Simulation summary

With r²SCAN+rVV10, we obtain for the reaction Ti(NMe2)4 → C8H23N4Ti* + H* (by C-H scission; Ti(NMe2)4 = tetrakis(dimethylamido)titanium) at a full inhibitor layer of bis(dimethylamino)dimethylsilane (bound by SiMe2(NMe2)2 → SiC6H17N2* + ½ H2; 1.9 per nm²) on clean (0001) surface of ruthenium (1.57 nm² surface unit cell) (remark: the inhibitors move aside, over an unknown barrier) a Bader charge of the reacting C atom at the transition state of 0.33 e and a Bader charge of the reacting H atom at the transition state of -0.14 e.
Calculations on the reaction O-AlMe(OiPr)* + O3 → O-AlMe(OCMe2-OOOH)* (oxidant's insertion; following O-H* + AlMe2(OiPr) → O-AlMe(OiPr)* + CH4; the grafted Al is bonded to one O and one OH of the surface) on hydroxylated α-cristobalite SiO<sub>2</sub>(101) with 4.9 single silanols per nm² (surface cell area 1.63 nm²) with r²SCAN+rVV10 (remark: the saddle covers only part of the step) yield a Bader charge of the reacting C atom at the transition state of 0.51 e and a Bader charge of the reacting H atom at the transition state of 0.29 e.